{"formula": "orthorhombic Zn₂CdCaO₄", "sg": "Amm2, No. 38", "case": "biaxial ε∥ = +3%, (010) plane", "xc": "PBEsol+SOC", "hole conductivity effective mass (directional harmonic mean) [m₀]": 0.517}
{"formula": "rhombohedral potassium niobate", "xc": "r²SCAN", "remark": "doubtful", "hole conductivity effective mass (directional harmonic mean) [m₀]": 1.689}